DFT results

A two-dimensional crystal of TaNbSn4Se12 was studied in GGA-PBE (remark: doubtful: it includes the strain energy of another functional's geometry), where its alloy formation energy referenced to the corresponding NbSn2Se6 and TaSn2Se6 sheets equals -0.705 meV atom⁻¹.